gas-phase dissociative electron attachment e⁻ + BH(OtBu) → BH⁻ + OtBu by CCSD(T)//ωB97X-D3(BJ) (remark: not checked against measurements) -> thermodynamic threshold (T = 0 K) 4.97 eV